Simulation summary

Q: What does r2SCAN meta-GGA give for V migration by the vacancy mechanism in HfB2 in P6/mmm (on Hf's site, paired with a vacancy of Hf) (remark: not checked against measurements; activation energies built on it missed their lab check)?
A: The Em in the (001) plane is 5.99 eV, the upper-bound activation energy for migration in three dimensions is 8.95 eV and the E_saddle,max (solute hops) − E_min (solute–vacancy pair) is 5.08 eV.

Task: estimate the r²SCAN ΔSCF on r²SCAN+rVV10 geometries result for an N atom (in C6H18HfN3; bonded to 2 C and Hf, and to Zn of the surface; one of 2 alike) of the adsorbed product of the step O-H* + Hf(NMe2)4 → O-Hf(NMe2)3* + HNMe2 on hydroxylated w-ZnO(0001) with a bridging OH coverage of 5.6 nm⁻² (at a coverage of 0.92/nm²) (remark: not checked against measurements; the slab has an unscreened polarization field; the product may have lower forms).
Answer: shift of the nitrogen 1s binding energy from that of nitrogen bonded to 2 C and one Hf in tetrakis(dimethylamino)hafnium vapour -1.80 eV and initial-state contribution to the N 1s core-level shift relative to N bonded to 2 C and Hf in gas-phase Hf(NMe2)4 -0.65 eV

Task: estimate the r²SCAN on r²SCAN+rVV10 geometries result for a C atom (bonded to 3 H and C; C-C 1.53 Å; one of 2 alike) of intact adsorbed AlEt3 on bare W(110) (coverage 0.88 per nm²) (remark: at best metastable, as a reacted form is lower).
Answer: C Bader charge (ground state) 0.03 e, Bader charge of C with the core hole (hole charge included) -1.09 e, adsorbate Bader electron gain in the core-hole state (overstates charge transfer) 0.49 and full span of initial-state C 1s XPS shifts within the set of like atoms (highest − lowest) 0.12 eV

Task: estimate the DD-RSH-CAM result for interstitial Au in α-quartz GeO2 in P3121 (remark: a lower state may be missing; this method missed its lab check on levels).
Answer: 300 K emission peak width (FWHM) for capture of a CBM electron by the +2 charge state 0.71 eV